Simulation summary

Cu2Mg3Rh (No. 164); PET-OMAD-S (machine-learned potential); volume: 15 Å³ per atom
CaO8Sr2V2 (No. 8); HSE; volume: 14 Å³ per atom